Simulation summary

CoAsO4 (C2/m), +2.4% biaxial strain in the (100) plane, other dimensions held by rVV10 → lowest q = 0 optical phonon frequency ν_opt (minus sign if imaginary) 189.5 cm^-1
Mg₂Sc₂MoWO₈ (C2/m), at 15 GPa by HISS (remark: not the ground state) → net magnetization 0.00 μB/atom
Hf2TiS3Se3 (R3) by vdW-DF3-opt2 → ΔHf -1.48 eV/atom
TiPtRu2 (P4/mmm) by DFT-r2SCAN → density 12.95 g cm⁻³, mean NN distance 2.710 Å, unit cell dimension a 3.833 Å, c 3.885 Å, average nearest-neighbor distance at the 12-coordinate Ru site 2.723 Å